Within r²SCAN+rVV10, the band of the O-H stretch of hydrogen-bonded OH bonded to Si (5 modes per cell) on α-quartz SiO2(10-10) with 7.6 vicinal silanols per nm² (1.3 nm² cell) (remark: such values missed their lab check in r2SCAN+rVV10) is found to have an intensity-weighted ⟨ν̃_harm⟩ of 3394 cm^-1 and an ω_harm (D in place of H) of 2476 cm^-1.
The band of the umbrella of CH3 bonded to Si (3 modes per cell) at the reacting site after the step Si-H* + SiMe3(NMe2) → Si-SiMe3* + HNMe2 on H-passivated Si(111) surface with one H bonded to each top-layer Si (1.2 nm² cell) was studied in DFT (PBEsol) (remark: the product may have lower forms), where its intensity-weighted ⟨ν̃_harm⟩ equals 1198 cm^-1.
The band of the Hf-Cl stretch of Cl bonded to Hf (mixed with the skeletal bend at Hf bonded to three Cl and three O; skeletal bend at Hf bonded to Cl and six O; one mode per cell) at the reacting site after the step O-H* + HfCl4 → O-HfCl3* + HCl on hydroxylated monoclinic HfO2(-111) slab carrying 2.3 bridging and 2.3 terminal OH groups per square nanometer (1.3 nm² cell) was studied in r²SCAN+rVV10 (remark: such values missed their lab check in r2SCAN+rVV10; the product may have lower forms; less sure, as it couples to atoms that were held), where its ν̃_harm equals 360 cm^-1 and its ω_harm (D in place of H) equals 357 cm^-1.
Substitutional oxygen in alpha-Ge (at the measured lattice, charge -2, Cs symmetry, local vibrational mode: the 2nd highest of 2) was studied in r2SCAN meta-GGA, where its ν_harm equals 318 cm^-1, its harmonic wavenumber for a supercell of 64 lattice sites with single-k-point sampling equals 305 cm^-1 and its harmonic vibrational frequency with ¹⁸O substituted for ¹⁶O at the defect O atom equals 313 cm^-1.
Within r²SCAN+rVV10, the band of the antisymmetric Si-N stretch of NH bonded to two Si (mixed with the bend of NH bonded to two Si; motion of the slab's own bonds; 9 modes per cell) on β-Si3N4(0001) covered with NH2 (6.0 nm⁻²) and NH (6.0 nm⁻²) (1.5 nm² cell) (remark: such values missed their lab check in r2SCAN+rVV10) is found to have an intensity-weighted ⟨ν̃_harm⟩ of 953 cm^-1.